Simulation summary

gaseous InAsC12H28, the monomer of In2(C8H18As)2(Et)4 (C8H18As has SMILES CC(C)(C)[As-]C(C)(C)C) (from the crystal with space group P2/c, Z = 2 per primitive cell) was studied in rev-vdW-DF2, where its lowest harmonic wavenumber equals 18 cm-1.
gaseous Pd(C8H11O2)2 (C8H11O2 has SMILES CC(=O)C1=C([O-])CCCC1) (from the crystal with space group Pbca, 4 formula units per primitive cell) was studied in rev-vdW-DF2, where its lowest harmonic wavenumber equals 20 cm-1.